Cd1 Cl6 Cs1 Mn1 [C2] by r²SCAN + spin-orbit coupling => Mn orbital moment for magnetization along [3 0 −2] -0.008 μ_B, m_orb(Mn) for M ∥ [0.89 0 1] 0.005 μ_B
Cr2AsSe [P-6m2] by r²SCAN + spin-orbit coupling => Cr orbital moment for magnetization along the c axis -0.007 μ_B, As orbital moment for magnetization along the c axis 0.006 μ_B, Se orbital moment for magnetization along the c axis 0.008 μ_B, Cr orbital magnetic moment (spin quantization axis along a) -0.006 μ_B, As orbital magnetic moment (spin quantization axis along a) 0.007 μ_B
Hf1 Mn1 O6 Sr2 [C2/m] by r²SCAN + spin-orbit coupling => m_orb(Mn) for M ∥ [0.71 −0.52 1] -0.021 μ_B, m_orb(Mn) for M ∥ [0.56 1 −0.34] -0.021 μ_B
Ni2 Se3 [P-31c] by r²SCAN + spin-orbit coupling => Se orbital moment for magnetization along [1 −1 0] 0.005 μ_B
Co1 Ga5 Ni4 [P4/mmm] by r²SCAN + spin-orbit coupling => Co orbital magnetic moment (spin quantization axis along a) 0.039 μ_B
C2 La1 Mn2 [Fddd] by r²SCAN + spin-orbit coupling => μ_orb of Mn (spins ∥ b) 0.005 μ_B, Mn orbital magnetic moment (spin quantization axis along a) 0.000 μ_B
Cu1 Hf2 Ni9 [P4/mmm] by r²SCAN + spin-orbit coupling => Hf orbital moment for magnetization along [110] -0.002 μ_B, Cu orbital moment for magnetization along [110] 0.002 μ_B
PbGdCuSe3 [Cmcm] by r²SCAN + spin-orbit coupling => μ_orb of Gd (spins ∥ b) 0.025 μ_B, Gd orbital magnetic moment (spin quantization axis along a) 0.024 μ_B
Cu1 Gd1 O1 Se1 [P4/nmm] by r²SCAN + spin-orbit coupling => Gd orbital moment for magnetization along the c axis 0.019 μ_B, Gd orbital magnetic moment (spin quantization axis along a) 0.017 μ_B
Fe1 La1 Ni1 P2 [I-4m2] by r²SCAN + spin-orbit coupling => Fe orbital moment for magnetization along [110] 0.048 μ_B, Ni orbital moment for magnetization along [110] -0.001 μ_B, Fe orbital moment for magnetization along [1 −1 0] 0.045 μ_B, Ni orbital moment for magnetization along [1 −1 0] 0.005 μ_B
Ni9Pt2Sb [P4/mmm] by r²SCAN + spin-orbit coupling => Pt orbital magnetic moment (spin quantization axis along a) 0.098 μ_B
Au6 Mn1 Zr1 [C2/m] by r²SCAN + spin-orbit coupling => m_orb(Mn) for M ∥ [0.58 0 1] -0.002 μ_B, Mn orbital moment for magnetization along [4 0 −1] -0.003 μ_B
LiFeCr4O8 [F-43m] by r²SCAN + spin-orbit coupling => Fe orbital moment for magnetization along [1 −1 −1] 0.024 μ_B, Fe orbital moment for magnetization along [110] 0.026 μ_B
Fe1 Sc3 Zn2 [P4/mmm] by r²SCAN + spin-orbit coupling => Fe orbital moment for magnetization along the c axis 0.055 μ_B, Fe orbital magnetic moment (spin quantization axis along a) 0.059 μ_B
Nb1 Ni2 Pt8 [C2/m] by r²SCAN + spin-orbit coupling => Nb orbital moment for magnetization along [403] 0.001 μ_B, Ni orbital moment for magnetization along [403] 0.037 μ_B, μ_orb of Nb (spins ∥ b) -0.018 μ_B, μ_orb of Ni (spins ∥ b) 0.034 μ_B
Mn2FeRh3 [P4/mmm] by r²SCAN + spin-orbit coupling => Mn orbital moment for magnetization along the c axis 0.019 μ_B, Fe orbital moment for magnetization along the c axis 0.060 μ_B, Mn orbital magnetic moment (spin quantization axis along a) 0.018 μ_B, Fe orbital magnetic moment (spin quantization axis along a) 0.058 μ_B